Calculated properties

CsLiAuSb [R3m]
functional: r2SCAN+rVV10
plasma energy: 0.52 eV
Fermi velocity vF (rms): 4.54 ×10⁵ m/s
min. plasma freq.: 0.08 eV
highest plasma frequency ωp in any direction: 0.63 eV
ρ0λ along the best axis: 745 ×10⁻¹⁶ Ω m²

Ca3Rh7Zn2 [R-3m]
functional: r2SCAN
plasma energy: 3.25 eV
Fermi velocity vF (rms): 3.15 ×10⁵ m/s
electrical resistivity times electron MFP: 16.0 ×10⁻¹⁶ Ω m²
min. plasma freq.: 1.79 eV
highest plasma frequency ωp in any direction: 3.77 eV
ρ0λ along the best axis: 11.9 ×10⁻¹⁶ Ω m²

Pt2Si3 [Pnma]
functional: r2SCAN
plasma energy: 3.82 eV
Fermi velocity vF (rms): 6.83 ×10⁵ m/s
electrical resistivity times electron MFP: 24.3 ×10⁻¹⁶ Ω m²
min. plasma freq.: 1.69 eV
highest plasma frequency ωp in any direction: 5.12 eV
ρ0λ along the best axis: 13.6 ×10⁻¹⁶ Ω m²

La2GaAl7 [P4mm]
functional: r2SCAN
plasma energy: 4.75 eV
Fermi velocity vF (rms): 6.23 ×10⁵ m/s
electrical resistivity times electron MFP: 14.6 ×10⁻¹⁶ Ω m²
min. plasma freq.: 4.52 eV
highest plasma frequency ωp in any direction: 5.17 eV
ρ0λ along the best axis: 11.9 ×10⁻¹⁶ Ω m²

PdP4 [P21/c]
functional: r2SCAN
plasma energy: 3.68 eV
Fermi velocity vF (rms): 4.27 ×10⁵ m/s
electrical resistivity times electron MFP: 16.8 ×10⁻¹⁶ Ω m²
min. plasma freq.: 2.90 eV
highest plasma frequency ωp in any direction: 4.16 eV
ρ0λ along the best axis: 14.0 ×10⁻¹⁶ Ω m²

Sr2Pd5Sn4 [Fmmm]
functional: r2SCAN
plasma energy: 3.39 eV
Fermi velocity vF (rms): 4.14 ×10⁵ m/s
electrical resistivity times electron MFP: 19.4 ×10⁻¹⁶ Ω m²
min. plasma freq.: 2.88 eV
highest plasma frequency ωp in any direction: 3.96 eV
ρ0λ along the best axis: 15.5 ×10⁻¹⁶ Ω m²

Sr2Ge2Bi [P4/mbm]
functional: r2SCAN+rVV10
plasma energy: 3.46 eV
Fermi velocity vF (rms): 7.48 ×10⁵ m/s
electrical resistivity times electron MFP: 31.5 ×10⁻¹⁶ Ω m²
min. plasma freq.: 3.25 eV
highest plasma frequency ωp in any direction: 3.86 eV
ρ0λ along the best axis: 22.0 ×10⁻¹⁶ Ω m²

Hf2Rh5Ir [Pbam]
functional: r2SCAN
plasma energy: 5.15 eV
Fermi velocity vF (rms): 4.51 ×10⁵ m/s
electrical resistivity times electron MFP: 9.14 ×10⁻¹⁶ Ω m²
min. plasma freq.: 4.91 eV
highest plasma frequency ωp in any direction: 5.50 eV
ρ0λ along the best axis: 8.19 ×10⁻¹⁶ Ω m²